compound	symmetry	functional	ωp [eV]	Fermi velocity vF (rms) [×10⁵ m/s]	product of resistivity and mean free path [×10⁻¹⁶ Ω m²]	lowest plasma frequency ωp [eV]	maximum plasma frequency [eV]	ρλ product along the best axis [×10⁻¹⁶ Ω m²]
ScMgRu	Cmcm	r2SCAN	4.28	5.25	15.0	3.66	4.82	12.3
La6PSe2S3	C2/m	r²SCAN+rVV10	3.96	5.73	19.0	3.63	4.24	16.9